Formula & Space group & Case & observed & Method & Remark & Static dielectric constant \\
\hline
NaTlSe2S & Cm & - & - & DFT-PBEsol & doubtful & 22.4 \\
CsGaAsH & P3m1 & lattice fixed to that of CsGaPH & - & DFT-r2SCAN & - & 10.1 \\
TlInCl₃ & R3 & - & - & DFT-PBEsol & - & 14.0 \\
Ba₃P₂O₈ & R3̄m & - & - & DFT-PBEsol & - & 16.1 \\
Lu₂BiAsO₈ & C2 & (001) plane strained biaxially by +2.4% & - & DFT-PBEsol & doubtful: the cells may differ in a second way, such as a distortion that only some of them made, so their differences needn't come from the stated change & 18.3 \\
LuCuOS & P4/nmm & at a pressure of 5 GPa & - & DFT-PBEsol & - & 18.2 \\
Rb2SeF4Br2 & I4/mmm & - & - & DFT-r2SCAN & - & 7.9 \\
wurtzite-derived beryllium silicon nitride & - & at a pressure of 2.5 GPa & - & DFT-PBEsol & - & 8.7 \\
ordered CuAlSe₀.₅S₀.₅Te & C2 & +1.5% strain applied along the [010] axis & - & DFT-PBEsol & doubtful & 11.1 \\
ordered ZnAl₀.₇₅Ga₀.₂₅PO & P1 & - & - & DFT-r2SCAN & - & 11.8 \\
Sr₂Bi₂O₂S₃ & C2/m & - & - & DFT-PBEsol & - & 38.1 \\
ZnGa₂Se₃Te & P1 & - & - & DFT-r2SCAN & - & 10.4 \\
CsLiZnS₂ & I4̄m2 & - & - & DFT-r2SCAN & - & 9.0 \\
MgPbF₆ & Fm3̄m & - & - & DFT-PBEsol & - & 5.8 \\
ZnSc₂HfO₆ & R3̄ & - & - & DFT-r2SCAN & - & 17.9 \\
Mg₃Al₂O₆ & R3m & - & - & DFT-r2SCAN & - & 9.7 \\
ordered Ba₀.₅Sr₀.₅SnTe₂ & P2/m & - & - & DFT-PBEsol & doubtful & 32.9 \\
aluminum phosphide (AlP) & P4₂/mnm & - & AlP (zincblende, F-43m): static permittivity 9.8 & DFT-r2SCAN & - & 9.4 \\
Ca2NbN3 & C2/c & - & - & DFT-PBEsol & - & 71.1 \\
Na2SrI4 & C2/m & - & - & DFT-PBEsol & - & 6.6 \\
Mg₃CdZn₂O₆ & P3m1 & - & - & DFT-PBEsol & doubtful & 8.7 \\
AgCuAl₂O₄ & P6̄m2 & (0001) plane strained biaxially by -1.2% & - & DFT-PBEsol & - & 10.2 \\
rhombohedral perovskite lanthanum aluminate & - & (0001) plane strained biaxially by -3% & unstrained LaAlO3 (pseudocubic, R-3c): static permittivity 24 & DFT-PBEsol & - & 25.9 \\
Cs₂PdO₂ & Cmc2₁ & - & - & DFT-PBEsol & doubtful & 13.3 \\